Simulation summary

At the PBEsol + Landauer transport level, hcp Ru asymmetric 22° GB (10 -9 -1 7)/(5 -11 6 7) with interstitial O (site 85 of 136, sorted from most to least stable with an ML potential, 0.84 solute atoms nm⁻²) (remark: the same calculation in r2SCAN missed its lab check on pure metals' clean boundaries) shows an excess specific resistance relative to the clean boundary of 0.056 fΩ m², a specific resistance (resistance × area) of 0.724 fΩ m², a mean electron reflection probability for incidence from the (10 -9 -1 7) grain of 52.8 %, a mean electron reflection probability for incidence from the (5 -11 6 7) grain of 53.9 % and an areal Landauer conductance of 0.7373 ×10¹⁵ S/m².

At the PBEsol + Landauer transport level, S-decorated Σ5 (310)[001] symmetric tilt GB in face-centred cubic Cu (taking the place of copper atoms, 1.24 solute atoms per square nanometre) (remark: the same calculation in r2SCAN missed its lab check on pure metals' clean boundaries) shows an excess specific resistance relative to the clean boundary of 0.141 fΩ m², a specific resistance (resistance × area) of 0.293 fΩ m², a mean electron reflectance of 25.2 % and an areal Landauer conductance of 0.8589 ×10¹⁵ S/m².

At the PBEsol + Landauer transport level, Cl at the Σ11 (113)[1-10] symmetric tilt grain boundary in fcc Ir (substituting for Ir, 8.16 solute atoms per nm²) (remark: the same calculation in r2SCAN missed its lab check on pure metals' clean boundaries; the solute changed the boundary's structure; the solute may have parted the grains; may not be converged) shows an excess specific resistance relative to the clean boundary of 0.86 fΩ m², a specific resistance (resistance × area) of 1.14 fΩ m², a mean electron reflectance of 70.0 % and an areal Landauer conductance of 0.6145 ×10¹⁵ S/m².

According to LAK + Landauer transport, Cl at a symmetric tilt GB (Σ11, GB plane (113), rotation axis [1-10]) in Mo (bcc) (interstitial site, solute coverage 3.04 atoms/nm²) (remark: the same calculation in r2SCAN missed its lab check on pure metals' clean boundaries; the solute changed the boundary's structure; may not be converged) has an excess specific resistance relative to the clean boundary of 0.435 fΩ m², a specific resistance (resistance × area) of 1.35 fΩ m², a mean electron reflectance of 61.3 % and an areal Landauer conductance of 0.4554 ×10¹⁵ S/m².

At the r2SCAN + Landauer transport level, P_Ni substitution at the Σ3 (111)[1-10] STGB in CsCl-type NiAl (GB solute coverage = 1.76 atoms nm⁻²) (remark: this method missed its lab check on pure metals' clean boundaries; may not be converged) shows an excess specific resistance relative to the clean boundary of 0.313 fΩ m², a specific resistance (resistance × area) of 1.01 fΩ m², a mean electron reflectance of 52.2 % and an areal Landauer conductance of 0.5159 ×10¹⁵ S/m².

At the LAK + Landauer transport level, Zn at the Σ5 (210)[001] symmetric tilt grain boundary in fcc Rh (substituting for Rh, 3.1 solute atoms per nm²) (remark: the same calculation in r2SCAN missed its lab check on pure metals' clean boundaries; may not be converged) shows an excess specific resistance relative to the clean boundary of 0.191 fΩ m², a specific resistance (resistance × area) of 0.492 fΩ m², a mean electron reflectance of 53.9 % and an areal Landauer conductance of 1.094 ×10¹⁵ S/m².

According to PBEsol + Landauer transport, Mo substituting for Al at the Σ5 (210)[001] symmetric tilt grain boundary in L12 Al3Sc (GB solute coverage = 0.89 atoms nm⁻²) (remark: the same calculation in r2SCAN missed its lab check on pure metals' clean boundaries; may not be converged) has an excess specific resistance relative to the clean boundary of 0.58 fΩ m², a specific resistance (resistance × area) of 2.06 fΩ m², a mean electron reflectance of 54.4 % and an areal Landauer conductance of 0.2640 ×10¹⁵ S/m².

According to LAK + Landauer transport, O occupying an interstitial site at an asymmetric Σ = 75 grain boundary (52.2°, boundary planes (3 -4 0) and (2 -11 10)) in CsCl-type RuAl (site 90 of 127, sorted from most to least stable with an ML potential, 0.75 solute atoms nm⁻²) (remark: the same calculation in r2SCAN missed its lab check on pure metals' clean boundaries) has an excess specific resistance relative to the clean boundary of 0.311 fΩ m², a specific resistance (resistance × area) of 1.72 fΩ m², a mean electron reflection probability for incidence from the (3 -4 0) grain of 70.0 %, a mean electron reflection probability for incidence from the (2 -11 10) grain of 70.1 % and an areal Landauer conductance of 0.4062 ×10¹⁵ S/m².

According to PBEsol + Landauer transport, P substituting for Si at the Σ11 (113)[1-10] symmetric tilt grain boundary in fluorite CoSi2 (GB solute coverage = 1.07 atoms nm⁻²) (remark: the same calculation in r2SCAN missed its lab check on pure metals' clean boundaries; may not be converged) has an excess specific resistance relative to the clean boundary of 0.14 fΩ m², a specific resistance (resistance × area) of 2.01 fΩ m², a mean electron reflectance of 62.0 % and an areal Landauer conductance of 0.3081 ×10¹⁵ S/m².